RhFe6P (space group I4/mmm) by DFT-r2SCAN => energy of formation -0.08 eV/atom
C2HNBr3 (space group P-1) by r2SCAN+D4 => energy of formation 0.09 eV/atom